Computed values

compound	symmetry	case	functional	remark	result
Ni5GeSi	P4/mmm	-	r²SCAN	-	lattice parameter a 3.620 Å; lattice parameter c 6.130 Å
SrTiPt2Al	I-4m2	neutral V_Sr defect, 25-atom cell, from the pure elements	r²SCAN+D3(BJ)	-	energy of formation 3.60 eV
Ca3SeC3	P-6m2	-	GGA-PBEsol	-	bulk modulus 63 GPa
Ca5Bi2O2	P4/mmm	-	r²SCAN	-	crystallographic density Dx 4.957 g/cm3; average nearest-neighbor distance 2.563 Å; lattice parameter a 4.785 Å; lattice parameter c 9.515 Å; average distance between Ca and its 2 nearest neighbours 2.390 Å
SnGe9Si6	R3m	neutral Sn_Si defect (site 5 of 6), 48-atom cell	optPBE-vdW	-	calculated energy of the lowest unoccupied state relative to the highest occupied state 0.172 eV
corundum-type In2S3	-	Bi_S defect, 1 in 18	GGA-PBEsol	doubtful	substitution energy 2.47 eV
K2HfHF5	Amm2	-	GGA-PBEsol	-	V/N 13.2 Å3/atom
PrAlH6	R-3m	(11-20) slab, 12.6 Å film	HSE	-	IP 6.18 eV
FePdNi3	P-1	-	r²SCAN	-	ΔEf -0.05 eV per atom
chalcopyrite MgSiP2	-	Ga_Mg defect, 1 in 16	r²SCAN	-	lattice parameter a 5.710 Å; lattice parameter c 10.18 Å; avg. dopant–NN distance (4 neighbors) 2.455 Å; change in cell volume per atom -0.502 %
LiLuS2	I41/amd	-	HSE	-	V/N 19.6 Å3/atom
Ba2Sr8Mg	C2/m	-	PET-OMat-S (machine-learned potential)	-	ΔEf 0.03 eV per atom
Ga3Al2AsP3Sb	C2	-	MACE-MPA-0+D3(BJ) (machine-learned potential)	-	polycrystalline longitudinal elastic wave velocity vl 5.640 km s⁻¹; shear sound speed (polycrystalline) 3.006 km s⁻¹; Debye temperature from elastic wave velocities 355.7 K
Mg4In2AsPN8	Pm	-	PET-OMat-S (machine-learned potential)	-	ΔEf -0.56 eV per atom
Na2HgF4	C2/m	(001) slab, 5.1 Å film	HSE	-	specific surface energy 0.24 J/m²
ZrVPt6	P4/mmm	neutral v_Pt defect (next to 8 Pt, 2 V and 2 Zr), 32-atom cell	PBEsol+DMFT	-	highest long-lived on-site d-electron moment in the paramagnetic (PM) phase 1.650 μB; maximum equal-time d-shell moment 2.342 μB
Pt5Cu	C2/m	(110) surface, 10.7 Å film	vdW-DF3-opt1	-	D(E) averaged from about 0.2 eV below to about 0.2 eV above EF 1.332 states/eV per atom
Tb2NiAs2	P63/mmc	Co_Ni defect, 1 in 6	r²SCAN	-	substitution energy 0.94 eV
MoTlOCl4	-	P_O defect in a sheet, 1 in 4	HSE	-	lattice parameter a 4.527 Å; b lattice parameter 7.242 Å; thickness between the outermost atoms 3.266 Å; mean shortest interatomic distance from the doping site 2.059 Å; relative change in area per atom 4.455 %
V3WAl2C2	P3m1	neutral W_Al defect (next to 6 Al and 6 V), 32-atom cell	N12	-	D(E) averaged from about 0.4 eV below to about 0.4 eV above EF 0.607 states/eV per atom
TaRh2	P63/mmc	neutral V_Ta defect, 36-atom cell, Rh-rich	optPBE-vdW	doubtful: it includes the strain energy of another functional's geometry	energy of formation -1.91 eV
InGaAs2	Cmmm	-	r²SCAN	-	ΔEf -0.33 eV per atom
Cs2VOF5	I4mm	(100) surface, 12.4 Å film	GGA-PBEsol	-	specific surface energy 0.12 J/m²
tetragonal MnN	-	Sb_Mn defect, 1 in 16	PBEsol+DMFT	-	highest long-lived on-site d-electron moment in the paramagnetic (PM) phase 4.237 μB; maximum equal-time d-shell moment 4.338 μB
CaMn4Ge6	I-42m	(001) slab, 13.1 Å film	HSE	doubtful	work function φ 5.05 eV
Fe5Si3	P63/mcm	Rh substituting for Si, 8.33% Rh	r²SCAN	-	D(E) averaged from about 0.4 eV below to about 0.4 eV above EF 0.591 states/eV per atom; spin polarisation near the Fermi level -50.45 %; total spin moment ms of the cell 41.95 μB; largest local spin magnetic moment μ_spin 2.927 μB
Y2In3	Fdd2	Ga_In defect (11-fold site), 1 in 18	N12	-	D(E) averaged from about 0.4 eV below to about 0.4 eV above EF 0.717 states/eV per atom
RuIr3	P4/mmm	(110) surface, 3.8 Å film	mBEEF	-	D(E) averaged from about 0.2 eV below to about 0.2 eV above EF 1.729 states/eV per atom
1T''-VTe2	C2/m	-	rev-vdW-DF2	-	ΔEf -0.33 eV per atom
PtAuAl4	P4/mmm	Pb substituting for Al, 1 in 16	AM05	doubtful: it includes the strain energy of another functional's geometry	substitution energy 1.66 eV
La2CrO6	C2/c	(001) slab, 16.0 Å film	BEEF-vdW	-	IP 5.42 eV
ScRh2CoB	P4/mmm	neutral Sc_Co defect, 30-atom cell	HSE	-	D(E) averaged from about 0.4 eV below to about 0.4 eV above EF 0.234 states/eV per atom; spin polarisation near the Fermi level -3.35 %; total spin moment ms of the cell 7.346 μB; largest local spin magnetic moment μ_spin 1.710 μB